Simulation summary

At the DFT (LDA) level, boron nitride (P-6m2, hexagonal) shows a Voigt–Reuss–Hill shear modulus of 97.08 GPa and a modulus of elasticity (Hill average) of 236.5 GPa. As measured, BN (cubic, F-43m) has a shear modulus of 405 GPa (polycrystal, 298 K). As measured, BN (phase not stated) has a Young's modulus of 33.8 GPa (ceramic, 298 K, perpendicular to grain).